Relaxed structures from a DFT study of C on Si's site next to interstitial Fe in Si (Fd-3m)

They can include metastable forms and reference structures, such as a clean host or a free molecule. Learned potentials proposed many of the starting structures, and made any amorphous part.

A periodic cell (CFeSi215, net moment 2 μB), relaxed in HSE06:
217
Lattice="16.3327 0 0 0 0 16.3327 0 -16.3327 0" pbc="T T T"
Si 11.568 -15.653 0.683
Si 0.683 -15.65 0.684
Si 6.12 -15.647 0.685
Si 3.406 -12.885 0.726
Si 8.841 -12.927 0.684
Si 14.29 -12.931 0.68
Si 0.674 -10.205 0.684
Si 6.081 -10.201 0.73
Si 11.571 -10.208 0.682
Si 3.401 -7.478 0.698
Si 8.851 -7.492 0.677
Si 14.335 -7.491 0.726
Si 0.684 -4.812 0.729
Si 6.122 -4.759 0.676
Si 11.575 -4.768 0.685
Si 3.401 -2.045 0.684
Si 8.847 -2.041 0.683
Si 14.296 -2.047 0.685
Si 10.205 -14.29 2.045
Si 15.651 -14.291 2.041
Si 7.473 -11.566 2.045
Si 12.929 -11.571 2.04
Si 10.207 -8.851 2.045
Si 7.506 -6.108 2.024
Si 12.939 -6.132 2.048
Si 4.76 -3.407 2.043
Si 10.213 -3.402 2.044
Si 15.658 -3.414 2.048
Si 2.042 -0.68 2.045
Si 7.482 -0.681 2.045
Si 12.934 -0.682 2.045
Si 4.762 -14.28 2.051
Si 2.024 -11.512 2.099
Si 15.715 -8.854 2.111
Si 4.694 -8.84 2.102
Si 2.037 -6.201 2.118
Si 14.295 -15.65 3.405
Si 3.4 -15.647 3.406
Si 8.834 -15.642 3.407
Si 0.674 -12.927 3.406
Si 6.081 -12.881 3.41
Si 11.571 -12.929 3.403
Si 8.837 -10.211 3.4
Si 14.293 -10.212 3.399
Si 6.144 -7.455 3.372
Si 11.57 -7.489 3.406
Si 3.401 -4.781 3.395
Si 8.851 -4.76 3.409
Si 14.335 -4.81 3.408
Si 11.583 -2.052 3.407
Si 0.684 -2.046 3.405
Si 6.12 -2.047 3.404
Si 3.148 -10.023 3.588
Si 0.857 -7.68 3.597
Si 2.045 -14.279 4.768
Si 7.459 -14.266 4.761
Si 12.956 -14.265 4.764
Si 10.207 -11.566 4.76
Si 4.694 -11.509 4.771
Si 15.715 -11.5 4.757
C 1.985 -8.847 4.764
Fe 4.805 -8.847 4.764
Si 7.493 -8.847 4.764
Si 12.936 -8.847 4.764
Si 4.694 -6.185 4.756
Si 15.715 -6.194 4.771
Si 10.207 -6.129 4.768
Si 2.045 -3.415 4.76
Si 7.459 -3.428 4.767
Si 12.956 -3.429 4.763
Si 4.76 -0.681 4.764
Si 10.209 -0.681 4.764
Si 15.657 -0.681 4.764
Si 0.857 -10.014 5.931
Si 3.148 -7.671 5.94
Si 0.684 -15.648 6.123
Si 6.119 -15.648 6.123
Si 11.583 -15.642 6.121
Si 3.401 -12.913 6.133
Si 8.851 -12.934 6.119
Si 14.335 -12.885 6.12
Si 11.569 -10.205 6.122
Si 8.837 -7.483 6.128
Si 14.293 -7.482 6.129
Si 0.674 -4.767 6.122
Si 6.081 -4.813 6.118
Si 11.571 -4.766 6.124
Si 8.834 -2.052 6.121
Si 3.4 -2.047 6.122
Si 14.295 -2.044 6.123
Si 6.143 -10.239 6.156
Si 2.037 -11.493 7.41
Si 4.694 -8.855 7.426
Si 15.715 -8.84 7.417
Si 2.024 -6.182 7.429
Si 4.76 -14.287 7.485
Si 10.213 -14.292 7.483
Si 15.657 -14.28 7.479
Si 7.506 -11.587 7.503
Si 12.939 -11.563 7.479
Si 10.207 -8.843 7.482
Si 7.473 -6.128 7.483
Si 12.929 -6.123 7.488
Si 4.762 -3.414 7.476
Si 10.205 -3.404 7.483
Si 15.651 -3.404 7.487
Si 2.042 -0.681 7.483
Si 7.482 -0.681 7.482
Si 12.934 -0.68 7.483
Si 8.847 -15.654 8.844
Si 3.401 -15.65 8.844
Si 14.296 -15.647 8.842
Si 0.684 -12.882 8.799
Si 11.575 -12.926 8.843
Si 3.401 -10.216 8.83
Si 14.335 -10.203 8.801
Si 0.674 -7.489 8.844
Si 6.081 -7.493 8.798
Si 11.571 -7.487 8.845
Si 3.406 -4.809 8.802
Si 8.841 -4.767 8.844
Si 14.29 -4.763 8.848
Si 0.683 -2.045 8.844
Si 6.12 -2.047 8.842
Si 11.568 -2.041 8.844
Si 6.122 -12.935 8.852
Si 8.851 -10.202 8.851
Si 2.04 -14.263 10.18
Si 7.487 -14.294 10.211
Si 12.933 -14.29 10.207
Si 4.76 -11.568 10.204
Si 10.213 -11.567 10.209
Si 15.657 -11.563 10.197
Si 2.045 -8.851 10.196
Si 7.459 -8.844 10.183
Si 12.956 -8.848 10.182
Si 4.762 -6.135 10.197
Si 10.205 -6.128 10.207
Si 15.651 -6.124 10.207
Si 2.043 -3.431 10.18
Si 7.484 -3.404 10.207
Si 12.929 -3.402 10.209
Si 4.76 -0.682 10.205
Si 10.208 -0.681 10.207
Si 15.656 -0.679 10.206
Si 6.122 -15.654 11.571
Si 11.57 -15.651 11.568
Si 0.685 -15.64 11.556
Si 3.401 -12.927 11.566
Si 8.847 -12.928 11.57
Si 14.296 -12.926 11.564
Si 0.684 -10.206 11.565
Si 6.119 -10.207 11.564
Si 11.583 -10.204 11.559
Si 3.4 -7.489 11.564
Si 8.834 -7.49 11.559
Si 14.295 -7.488 11.567
Si 0.683 -4.767 11.566
Si 6.12 -4.769 11.564
Si 11.568 -4.767 11.57
Si 3.399 -2.054 11.557
Si 8.846 -2.043 11.568
Si 14.294 -2.041 11.57
Si 4.76 -14.289 12.932
Si 10.208 -14.29 12.93
Si 15.656 -14.289 12.929
Si 2.042 -11.566 12.931
Si 7.482 -11.566 12.93
Si 12.934 -11.566 12.929
Si 4.76 -8.847 12.93
Si 10.209 -8.847 12.93
Si 15.657 -8.847 12.93
Si 2.042 -6.128 12.93
Si 7.482 -6.129 12.93
Si 12.934 -6.128 12.931
Si 4.76 -3.406 12.929
Si 10.208 -3.404 12.93
Si 15.656 -3.405 12.932
Si 2.042 -0.681 12.93
Si 7.485 -0.681 12.93
Si 12.931 -0.681 12.93
Si 8.846 -15.652 14.292
Si 14.294 -15.653 14.291
Si 3.399 -15.64 14.304
Si 0.683 -12.927 14.294
Si 6.12 -12.926 14.296
Si 11.568 -12.928 14.291
Si 3.4 -10.205 14.297
Si 8.834 -10.204 14.301
Si 14.295 -10.206 14.293
Si 0.684 -7.488 14.296
Si 6.12 -7.488 14.296
Si 11.583 -7.49 14.302
Si 3.401 -4.767 14.294
Si 8.847 -4.767 14.29
Si 14.296 -4.769 14.296
Si 0.685 -2.055 14.304
Si 6.122 -2.04 14.29
Si 11.57 -2.043 14.292
Si 7.487 -3.4 15.65
Si 2.043 -14.263 15.68
Si 7.484 -14.29 15.653
Si 12.929 -14.292 15.651
Si 4.762 -11.56 15.663
Si 10.205 -11.566 15.654
Si 15.651 -11.57 15.653
Si 7.459 -8.85 15.678
Si 2.045 -8.843 15.664
Si 12.956 -8.847 15.678
Si 4.76 -6.126 15.657
Si 10.213 -6.128 15.652
Si 15.658 -6.132 15.663
Si 2.04 -3.431 15.681
Si 12.933 -3.404 15.654
Si 4.76 -0.679 15.655
Si 10.208 -0.681 15.653
Si 15.656 -0.682 15.655

A periodic cell (CFeSi215, charge +1, net moment 3 μB), relaxed in HSE06:
217
Lattice="16.3327 0 0 0 0 16.3327 0 -16.3327 0" pbc="T T T"
Si 0.679 -15.656 0.682
Si 6.113 -15.657 0.67
Si 11.57 -15.654 0.683
Si 3.405 -12.932 0.681
Si 8.843 -12.932 0.684
Si 14.293 -12.931 0.684
Si 0.681 -10.217 0.671
Si 6.125 -10.208 0.68
Si 11.571 -10.204 0.684
Si 3.401 -7.486 0.682
Si 8.847 -7.486 0.68
Si 14.296 -7.474 0.67
Si 0.68 -4.762 0.679
Si 6.125 -4.762 0.682
Si 11.571 -4.766 0.68
Si 3.401 -2.041 0.679
Si 8.856 -2.042 0.671
Si 14.295 -2.04 0.682
Si 4.764 -14.296 2.043
Si 10.207 -14.294 2.045
Si 15.653 -14.294 2.043
Si 2.041 -11.571 2.041
Si 7.484 -11.569 2.043
Si 12.933 -11.568 2.045
Si 4.763 -8.847 2.042
Si 10.208 -8.845 2.043
Si 15.653 -8.846 2.042
Si 2.04 -6.123 2.044
Si 7.486 -6.124 2.042
Si 12.935 -6.125 2.042
Si 4.762 -3.401 2.044
Si 10.21 -3.402 2.041
Si 15.655 -3.402 2.043
Si 2.041 -0.683 2.043
Si 7.485 -0.682 2.042
Si 12.933 -0.681 2.043
Si 3.401 -15.654 3.406
Si 8.858 -15.657 3.415
Si 14.295 -15.656 3.405
Si 0.682 -12.933 3.404
Si 6.125 -12.932 3.402
Si 11.573 -12.934 3.406
Si 3.401 -10.206 3.402
Si 8.847 -10.208 3.403
Si 14.296 -10.219 3.415
Si 0.678 -7.474 3.414
Si 6.124 -7.485 3.403
Si 11.571 -7.486 3.402
Si 3.399 -4.76 3.408
Si 8.845 -4.762 3.402
Si 14.293 -4.762 3.405
Si 0.68 -2.041 3.407
Si 6.113 -2.039 3.414
Si 11.572 -2.043 3.404
Si 2.045 -14.29 4.763
Si 7.485 -14.296 4.763
Si 12.937 -14.298 4.77
Si 4.765 -11.568 4.763
Si 10.209 -11.571 4.762
Si 15.655 -11.594 4.787
Si 2.04 -8.845 4.765
Si 7.486 -8.847 4.764
Si 12.935 -8.846 4.763
Si 4.763 -6.124 4.765
Si 10.207 -6.126 4.763
Si 15.654 -6.1 4.789
Si 2.037 -3.398 4.774
Si 7.484 -3.401 4.765
Si 12.929 -3.406 4.763
Si 4.738 -0.683 4.789
Si 10.233 -0.683 4.787
Si 15.653 -0.682 4.77
Si 0.687 -15.653 6.126
Si 6.122 -15.654 6.126
Si 3.405 -12.929 6.122
Si 8.847 -12.932 6.122
Si 0.68 -10.209 6.126
Si 6.125 -10.206 6.126
Si 11.571 -10.208 6.122
Si 3.399 -7.481 6.128
Si 8.845 -7.486 6.126
Si 14.293 -7.483 6.126
Si 6.119 -4.76 6.128
Si 11.568 -4.766 6.122
Si 8.848 -2.041 6.126
Si 14.292 -2.049 6.125
Si 11.615 -15.658 6.162
Si 14.297 -12.976 6.163
Si 0.678 -4.721 6.168
Si 3.36 -2.039 6.168
Si 4.764 -14.29 7.483
Si 10.206 -14.307 7.476
Si 15.671 -14.35 7.545
Si 2.046 -11.567 7.482
Si 7.487 -11.571 7.487
Si 12.946 -11.567 7.476
Si 4.762 -8.845 7.488
Si 10.21 -8.848 7.487
Si 15.655 -8.845 7.486
Si 2.037 -6.115 7.49
Si 7.483 -6.123 7.488
Si 12.929 -6.125 7.483
Si 4.753 -3.398 7.49
Si 10.206 -3.407 7.482
Si 15.645 -3.339 7.55
Si 1.978 -0.673 7.55
Si 7.484 -0.683 7.486
Si 12.989 -0.7 7.544
Si 3.402 -15.653 8.84
Si 8.846 -15.656 8.848
Si 0.687 -12.932 8.84
Si 6.123 -12.933 8.846
Si 11.583 -12.945 8.806
Si 3.401 -10.209 8.847
Si 8.856 -10.217 8.846
Si 14.295 -10.207 8.848
Si 0.68 -7.482 8.847
Si 6.113 -7.474 8.849
Si 11.572 -7.484 8.846
Si 8.848 -4.762 8.847
Si 14.292 -4.763 8.84
Si 3.36 -4.721 8.85
Si 6.121 -2.041 8.847
Si 11.571 -2.048 8.84
Si 14.512 -15.873 8.984
Si 0.506 -1.867 9.022
Si 1.983 -14.35 10.189
Si 7.484 -14.294 10.207
Si 12.943 -14.304 10.195
Si 4.74 -11.594 10.205
Si 10.228 -11.589 10.211
Si 15.661 -11.572 10.2
Si 2.041 -8.845 10.206
Si 7.485 -8.846 10.207
Si 12.933 -8.845 10.207
Si 4.738 -6.1 10.206
Si 10.233 -6.101 10.205
Si 15.653 -6.119 10.207
Si 7.484 -3.402 10.205
Si 1.978 -3.339 10.215
Si 12.989 -3.344 10.189
Si 4.757 -0.682 10.207
Si 10.211 -0.689 10.2
C 15.686 -0.714 10.174
Si 0.544 -15.873 11.348
Si 14.511 -1.904 11.349
Fe 14.347 -15.708 11.513
Si 6.122 -15.656 11.565
Si 11.537 -15.643 11.578
Si 3.365 -12.976 11.563
Si 8.844 -12.931 11.567
Si 14.282 -12.898 11.578
Si 0.679 -10.207 11.566
Si 6.112 -10.219 11.564
Si 11.57 -10.205 11.567
Si 3.401 -7.483 11.567
Si 8.858 -7.474 11.564
Si 14.295 -7.483 11.565
Si 0.687 -4.763 11.569
Si 6.122 -4.762 11.567
Si 11.615 -4.726 11.563
Si 3.402 -2.049 11.569
Si 8.846 -2.04 11.565
Si 4.758 -14.298 12.923
Si 10.198 -14.276 12.945
Si 15.666 -14.304 12.917
Si 2.051 -11.567 12.914
Si 7.482 -11.568 12.927
Si 12.915 -11.559 12.945
Si 4.764 -8.846 12.926
Si 10.207 -8.843 12.927
Si 15.653 -8.845 12.927
Si 2.045 -6.125 12.931
Si 7.485 -6.125 12.925
Si 12.937 -6.119 12.923
Si 4.764 -3.406 12.931
Si 10.206 -3.412 12.914
Si 15.671 -3.344 12.871
Si 1.983 -0.7 12.871
Si 7.484 -0.681 12.927
Si 12.943 -0.693 12.917
Si 3.365 -15.658 14.245
Si 14.297 -4.726 14.245
Si 8.844 -15.654 14.29
Si 14.282 -15.643 14.323
Si 0.721 -12.945 14.277
Si 6.121 -12.934 14.287
Si 11.558 -12.92 14.302
Si 3.405 -10.208 14.289
Si 8.843 -10.204 14.289
Si 14.293 -10.205 14.29
Si 0.682 -7.484 14.288
Si 6.125 -7.486 14.289
Si 11.573 -7.482 14.287
Si 3.405 -4.766 14.292
Si 8.847 -4.767 14.289
Si 11.584 -2.082 14.276
Si 0.687 -2.048 14.289
Si 6.123 -2.043 14.288
Si 15.649 -11.589 15.632
Si 15.655 -6.101 15.627
Si 7.487 -3.402 15.65
Si 4.74 -0.683 15.627
Si 10.228 -0.677 15.632
Si 15.661 -0.689 15.649
Si 2.051 -14.307 15.654
Si 7.482 -14.294 15.653
Si 12.915 -14.276 15.662
Si 4.765 -11.571 15.651
Si 10.2 -11.561 15.66
Si 2.041 -8.848 15.65
Si 7.484 -8.845 15.652
Si 12.933 -8.843 15.653
Si 4.765 -6.126 15.654
Si 10.21 -6.126 15.651
Si 2.046 -3.407 15.654
Si 12.946 -3.412 15.654

A periodic cell (CFeSi215, net moment 2 μB), relaxed in HSE06:
217
Lattice="16.3327 0 0 0 0 16.3327 0 -16.3327 0" pbc="T T T"
Si 0.677 -15.658 0.676
Si 6.117 -15.656 0.668
Si 11.577 -15.653 0.674
Si 3.403 -12.932 0.679
Si 8.847 -12.933 0.68
Si 14.292 -12.938 0.674
Si 0.678 -10.213 0.675
Si 6.125 -10.209 0.68
Si 11.572 -10.208 0.68
Si 3.4 -7.485 0.684
Si 8.848 -7.486 0.68
Si 14.295 -7.478 0.668
Si 0.68 -4.762 0.679
Si 6.124 -4.761 0.684
Si 11.572 -4.763 0.679
Si 3.401 -2.041 0.679
Si 8.852 -2.039 0.675
Si 14.297 -2.038 0.676
Si 4.765 -14.295 2.04
Si 10.213 -14.295 2.039
Si 15.653 -14.295 2.04
Si 2.039 -11.57 2.041
Si 7.487 -11.57 2.041
Si 12.934 -11.574 2.039
Si 4.763 -8.846 2.042
Si 10.209 -8.848 2.041
Si 15.653 -8.842 2.046
Si 2.038 -6.121 2.047
Si 7.485 -6.124 2.042
Si 12.934 -6.126 2.04
Si 4.759 -3.399 2.047
Si 10.209 -3.4 2.041
Si 15.654 -3.4 2.042
Si 2.039 -0.682 2.042
Si 7.481 -0.681 2.046
Si 12.934 -0.681 2.04
Si 3.401 -15.653 3.403
Si 8.859 -15.656 3.41
Si 14.294 -15.655 3.405
Si 0.68 -12.933 3.403
Si 6.126 -12.931 3.402
Si 11.574 -12.935 3.406
Si 3.4 -10.205 3.403
Si 8.848 -10.209 3.403
Si 14.295 -10.22 3.41
Si 0.676 -7.468 3.42
Si 6.123 -7.484 3.405
Si 11.57 -7.487 3.401
Si 3.395 -4.756 3.413
Si 8.844 -4.761 3.403
Si 14.292 -4.762 3.403
Si 0.677 -2.038 3.408
Si 6.107 -2.037 3.42
Si 11.572 -2.041 3.403
Si 2.044 -14.29 4.761
Si 7.487 -14.295 4.762
Si 12.936 -14.297 4.772
Si 4.765 -11.567 4.763
Si 10.21 -11.571 4.763
Si 15.652 -11.591 4.784
Si 2.038 -8.842 4.768
Si 7.485 -8.846 4.764
Si 12.934 -8.848 4.762
Si 4.76 -6.121 4.767
Si 10.206 -6.126 4.763
Si 15.653 -6.092 4.796
Si 2.032 -3.393 4.781
Si 7.481 -3.399 4.768
Si 12.929 -3.405 4.761
Si 4.731 -0.681 4.796
Si 10.23 -0.681 4.784
Si 15.651 -0.68 4.774
Si 6.124 -15.653 6.126
Si 0.686 -15.645 6.128
Si 3.405 -12.93 6.122
Si 8.848 -12.932 6.125
Si 0.68 -10.21 6.126
Si 6.124 -10.205 6.127
Si 11.571 -10.209 6.125
Si 3.395 -7.475 6.132
Si 8.844 -7.485 6.127
Si 14.292 -7.485 6.126
Si 6.114 -4.756 6.132
Si 11.569 -4.766 6.122
Si 8.849 -2.041 6.126
Si 14.284 -2.047 6.128
Si 11.61 -15.659 6.162
Si 14.298 -12.971 6.162
Si 0.669 -4.707 6.181
Si 3.346 -2.03 6.181
Si 4.766 -14.29 7.483
Si 10.21 -14.303 7.481
Si 15.665 -14.345 7.54
Si 2.045 -11.569 7.483
Si 7.486 -11.57 7.488
Si 12.942 -11.571 7.481
Si 4.759 -8.842 7.489
Si 10.209 -8.847 7.488
Si 15.654 -8.847 7.488
Si 2.032 -6.107 7.495
Si 7.481 -6.121 7.489
Si 12.929 -6.127 7.483
Si 4.746 -3.393 7.495
Si 10.208 -3.405 7.483
Si 7.486 -0.682 7.488
Si 12.984 -0.693 7.54
Si 15.637 -3.32 7.569
Si 1.959 -0.666 7.568
Si 3.399 -15.645 8.841
Si 0.688 -12.936 8.839
Si 6.125 -12.933 8.847
Si 11.588 -12.949 8.823
Si 3.401 -10.21 8.847
Si 8.852 -10.213 8.849
Si 0.677 -7.48 8.85
Si 11.572 -7.486 8.847
Si 8.849 -4.762 8.847
Si 14.284 -4.76 8.841
Si 6.119 -2.038 8.85
Si 11.575 -2.049 8.839
Si 8.851 -15.658 8.85
Si 14.297 -10.212 8.85
Si 6.107 -7.468 8.852
Si 3.346 -4.707 8.859
Si 14.486 -15.848 8.957
Si 0.469 -1.83 9.058
Si 1.987 -14.345 10.195
Si 7.487 -14.295 10.207
Si 12.971 -14.333 10.152
Si 4.743 -11.591 10.208
Si 10.225 -11.586 10.209
Si 15.658 -11.584 10.202
Si 2.039 -8.847 10.206
Si 7.481 -8.842 10.207
Si 12.934 -8.848 10.207
Si 4.731 -6.092 10.207
Si 10.23 -6.104 10.208
Si 15.651 -6.114 10.209
Si 7.486 -3.4 10.206
Si 1.959 -3.32 10.223
Si 12.984 -3.348 10.195
Si 4.753 -0.68 10.209
Si 10.223 -0.686 10.202
C 15.658 -0.686 10.202
Si 0.57 -15.847 11.374
Si 14.486 -1.931 11.373
Fe 14.383 -15.744 11.477
Si 6.122 -15.655 11.566
Si 11.582 -15.654 11.567
Si 3.365 -12.971 11.562
Si 8.853 -12.938 11.568
Si 14.294 -12.943 11.567
Si 0.677 -10.212 11.563
Si 6.117 -10.22 11.565
Si 11.577 -10.215 11.568
Si 3.401 -7.485 11.568
Si 8.859 -7.478 11.565
Si 14.294 -7.483 11.566
Si 0.686 -4.76 11.576
Si 6.124 -4.762 11.568
Si 11.61 -4.727 11.562
Si 3.4 -2.047 11.576
Si 8.851 -2.038 11.563
Si 4.755 -14.297 12.924
Si 10.223 -14.292 12.929
Si 15.708 -14.332 12.889
Si 2.046 -11.571 12.918
Si 7.488 -11.574 12.926
Si 12.931 -11.584 12.929
Si 4.765 -8.848 12.926
Si 10.213 -8.849 12.926
Si 15.653 -8.848 12.926
Si 2.044 -6.127 12.931
Si 7.488 -6.126 12.926
Si 12.936 -6.116 12.924
Si 4.767 -3.405 12.931
Si 10.21 -3.407 12.918
Si 15.665 -3.348 12.875
Si 1.987 -0.693 12.876
Si 7.487 -0.681 12.926
Si 12.971 -0.736 12.889
Si 3.366 -15.659 14.25
Si 14.298 -4.726 14.25
Si 8.854 -15.653 14.283
Si 14.294 -15.654 14.278
Si 0.704 -12.949 14.272
Si 6.122 -12.935 14.286
Si 11.567 -12.928 14.293
Si 3.403 -10.209 14.289
Si 8.847 -10.208 14.288
Si 14.292 -10.215 14.283
Si 0.68 -7.486 14.288
Si 6.126 -7.487 14.29
Si 11.574 -7.482 14.286
Si 3.405 -4.766 14.291
Si 8.848 -4.763 14.289
Si 11.588 -2.066 14.272
Si 0.689 -2.049 14.284
Si 6.125 -2.041 14.288
Si 2.046 -14.303 15.65
Si 7.488 -14.295 15.647
Si 12.931 -14.292 15.637
Si 4.764 -11.571 15.65
Si 15.651 -11.586 15.635
Si 12.934 -8.849 15.647
Si 10.21 -6.125 15.65
Si 15.652 -6.104 15.63
Si 12.942 -3.407 15.65
Si 4.743 -0.681 15.63
Si 10.225 -0.679 15.635
Si 15.658 -0.686 15.637
Si 10.206 -11.567 15.654
Si 2.04 -8.847 15.651
Si 7.487 -8.848 15.651
Si 4.765 -6.126 15.654
Si 2.045 -3.406 15.652
Si 7.486 -3.4 15.651

A periodic cell (CFeSi215, charge +1, net moment 3 μB), relaxed in HSE06:
217
Lattice="16.3327 0 0 0 0 16.3327 0 -16.3327 0" pbc="T T T"
Si 0.681 -15.651 0.683
Si 11.568 -15.653 0.682
Si 6.122 -15.647 0.685
Si 3.409 -12.894 0.717
Si 8.843 -12.928 0.679
Si 14.288 -12.932 0.679
Si 0.672 -10.204 0.684
Si 6.087 -10.208 0.716
Si 11.569 -10.209 0.683
Si 3.381 -7.463 0.673
Si 8.858 -7.496 0.67
Si 14.333 -7.49 0.723
Si 0.676 -4.804 0.721
Si 6.121 -4.761 0.678
Si 11.577 -4.767 0.684
Si 3.399 -2.041 0.679
Si 8.848 -2.04 0.683
Si 14.293 -2.044 0.683
Si 10.205 -14.289 2.043
Si 15.647 -14.294 2.038
Si 7.475 -11.567 2.04
Si 12.928 -11.572 2.039
Si 10.208 -8.848 2.047
Si 7.528 -6.101 2.018
Si 12.939 -6.13 2.047
Si 4.762 -3.399 2.037
Si 10.216 -3.4 2.042
Si 15.653 -3.41 2.046
Si 2.04 -0.68 2.043
Si 7.484 -0.68 2.044
Si 12.932 -0.681 2.044
Si 4.76 -14.283 2.051
Si 2.012 -11.537 2.087
Si 15.711 -8.855 2.108
Si 4.684 -8.83 2.058
Si 2.027 -6.192 2.109
Si 6.114 -7.428 3.344
Si 3.399 -15.649 3.405
Si 8.837 -15.643 3.405
Si 14.29 -15.649 3.404
Si 0.665 -12.934 3.409
Si 6.09 -12.886 3.405
Si 11.568 -12.926 3.402
Si 8.832 -10.209 3.399
Si 14.29 -10.211 3.397
Si 11.572 -7.488 3.405
Si 3.381 -4.756 3.379
Si 8.858 -4.754 3.413
Si 14.333 -4.807 3.406
Si 11.584 -2.051 3.407
Si 0.677 -2.041 3.403
Si 6.119 -2.042 3.403
Si 3.132 -10.022 3.557
Si 0.848 -7.671 3.588
Si 4.684 -6.141 4.747
Si 2.042 -14.284 4.764
Si 7.462 -14.271 4.764
Si 12.954 -14.262 4.764
Si 10.207 -11.562 4.763
Si 4.72 -11.517 4.792
Si 15.713 -11.497 4.754
Fe 4.811 -8.872 4.79
Si 7.469 -8.866 4.783
C 1.992 -8.837 4.754
Si 12.936 -8.847 4.763
Si 15.711 -6.192 4.771
Si 10.208 -6.13 4.765
Si 2.035 -3.404 4.763
Si 7.461 -3.421 4.763
Si 12.954 -3.43 4.763
Si 4.76 -0.68 4.763
Si 10.21 -0.68 4.764
Si 15.652 -0.678 4.764
Si 0.855 -10.01 5.927
Si 3.132 -7.641 5.938
Si 6.12 -15.651 6.124
Si 0.682 -15.648 6.124
Si 11.59 -15.648 6.12
Si 8.869 -12.952 6.116
Si 3.393 -12.918 6.135
Si 14.335 -12.884 6.119
Si 11.572 -10.205 6.122
Si 8.832 -7.483 6.126
Si 14.29 -7.48 6.128
Si 0.672 -4.767 6.121
Si 6.087 -4.799 6.124
Si 11.569 -4.767 6.126
Si 3.398 -2.042 6.121
Si 8.836 -2.05 6.122
Si 14.296 -2.047 6.123
Si 6.196 -10.305 6.222
Si 2.032 -11.491 7.408
Si 4.72 -8.876 7.433
Si 15.713 -8.837 7.414
Si 4.762 -14.289 7.483
Si 10.225 -14.303 7.488
Si 15.656 -14.28 7.479
Si 12.94 -11.563 7.48
Si 10.207 -8.846 7.479
Si 2.012 -6.17 7.453
Si 7.475 -6.123 7.483
Si 12.928 -6.122 7.488
Si 4.758 -3.407 7.479
Si 10.206 -3.403 7.483
Si 15.652 -3.405 7.489
Si 2.04 -0.68 7.484
Si 7.483 -0.681 7.484
Si 12.938 -0.684 7.484
Si 7.559 -11.639 7.556
Si 8.849 -15.657 8.847
Si 3.399 -15.648 8.843
Si 14.297 -15.648 8.843
Si 0.681 -12.882 8.798
Si 11.58 -12.928 8.845
Si 3.393 -10.218 8.834
Si 14.335 -10.203 8.8
Si 6.09 -7.488 8.803
Si 11.568 -7.485 8.843
Si 3.409 -4.801 8.811
Si 8.843 -4.763 8.845
Si 14.288 -4.762 8.849
Si 0.682 -2.044 8.844
Si 6.121 -2.044 8.844
Si 11.569 -2.041 8.845
Si 6.119 -12.953 8.87
Si 8.869 -10.2 8.869
Si 0.665 -7.492 8.851
Si 2.039 -14.261 10.178
Si 7.491 -14.305 10.222
Si 12.935 -14.292 10.208
Si 4.762 -11.567 10.206
Si 10.225 -11.572 10.22
Si 15.656 -11.562 10.196
Si 2.042 -8.847 10.201
Si 7.461 -8.847 10.188
Si 12.954 -8.847 10.179
Si 4.76 -6.134 10.2
Si 10.205 -6.127 10.206
Si 15.647 -6.122 10.211
Si 2.041 -3.427 10.185
Si 7.483 -3.402 10.207
Si 12.929 -3.401 10.21
Si 4.76 -0.68 10.205
Si 10.209 -0.683 10.209
Si 15.656 -0.679 10.206
Si 6.121 -15.661 11.577
Si 11.571 -15.652 11.569
Si 0.685 -15.639 11.555
Si 3.399 -12.927 11.564
Si 8.849 -12.93 11.573
Si 14.297 -12.926 11.564
Si 0.682 -10.208 11.565
Si 6.12 -10.207 11.567
Si 11.59 -10.204 11.564
Si 3.399 -7.488 11.566
Si 8.837 -7.488 11.559
Si 14.29 -7.488 11.565
Si 0.681 -4.766 11.567
Si 6.122 -4.768 11.564
Si 11.568 -4.766 11.569
Si 3.399 -2.051 11.557
Si 8.846 -2.043 11.569
Si 14.293 -2.04 11.569
Si 4.76 -14.288 12.93
Si 10.209 -14.292 12.932
Si 15.656 -14.289 12.928
Si 2.04 -11.567 12.929
Si 7.483 -11.567 12.93
Si 12.938 -11.568 12.933
Si 4.76 -8.847 12.929
Si 10.21 -8.847 12.929
Si 15.652 -8.847 12.927
Si 2.04 -6.127 12.93
Si 7.484 -6.127 12.929
Si 12.932 -6.127 12.93
Si 4.76 -3.404 12.926
Si 10.208 -3.403 12.93
Si 15.654 -3.404 12.931
Si 2.041 -0.679 12.929
Si 7.486 -0.685 12.935
Si 12.931 -0.681 12.93
Si 8.846 -15.653 14.292
Si 14.293 -15.653 14.289
Si 3.399 -15.64 14.301
Si 0.682 -12.928 14.293
Si 6.121 -12.927 14.294
Si 11.569 -12.929 14.291
Si 3.398 -10.205 14.292
Si 8.836 -10.205 14.299
Si 14.296 -10.206 14.296
Si 0.677 -7.486 14.29
Si 6.119 -7.486 14.292
Si 11.584 -7.49 14.3
Si 3.399 -4.762 14.29
Si 8.848 -4.766 14.29
Si 14.293 -4.767 14.294
Si 0.683 -2.052 14.301
Si 6.122 -2.044 14.293
Si 11.569 -2.042 14.291
Si 4.762 -6.121 15.648
Si 10.216 -6.125 15.649
Si 2.041 -14.268 15.676
Si 7.483 -14.291 15.652
Si 12.929 -14.293 15.651
Si 4.758 -11.562 15.656
Si 10.206 -11.566 15.652
Si 15.651 -11.572 15.654
Si 2.035 -8.846 15.653
Si 7.461 -8.847 15.671
Si 12.954 -8.847 15.679
Si 15.653 -6.13 15.659
Si 2.038 -3.428 15.677
Si 7.489 -3.403 15.652
Si 12.932 -3.403 15.652
Si 4.76 -0.677 15.653
Si 10.208 -0.681 15.653
Si 15.654 -0.682 15.653
